| crystal | case | theory | remark | ⁷³Ge Fermi contact hyperfine interaction [MHz] | ⁷³Ge axial hyperfine parameter b (defined by A∥ = a + 2b) [MHz] |
|---|---|---|---|---|---|
| tetragonal germanium oxide | Ag atom occupying a Ge lattice site (Ag_Ge), charge -1, spin 1, about D2h symmetry, nucleus: Ge with 6 O at 1.84 to 1.92 Å, 3.44 Å from the atom with the most spin, mean of 4 alike | DD-PBE0 on HSE06 geometries | the isotropic part lacks core polarization | 0.46 | -0.12 |